{"compound": "Ca2SO", "space_group": "P4/mmm", "method": "PET-MAD-S 1.6 (machine-learned potential)", "remark": "doubtful: the cell and its end members may not have kept one structure", "energy of mixing from CaO and CaS in the Fm-3m structure [meV/atom]": 288.3}